reduced-density amorphous InGaZnO₄ (ρ = 4.75 g cm⁻³), Ga atom (bonded to 4 O; 3.64 Å from the defect) at an O vacancy holding two H (charge +2; as one H on metal and a hydroxyl; the missing O was bonded to 2 In and 1 Zn; nearest metals In at 2.0 Å, Zn at 2.5 Å, Zn at 2.8 Å, Zn at 3.7 Å and Ga at 4.0 Å)
functional: HSE06 on r²SCAN geometries
remark: such values missed their lab check; a learned potential made the glass; includes a lasting rearrangement of the glass
⁷¹Ga quadrupolar coupling constant C_Q: -12.3 MHz

α-quartz SiO₂, interstitial silicon, charge +3, spin 1/2, about C1 symmetry, nucleus: O with 2 Si at 1.60 to 1.62 Å, 3.28 Å from the atom with the most spin
functional: HSE
remark: this charge is never the stable one
PAW-sphere p spin population of the atom: 0.008 electrons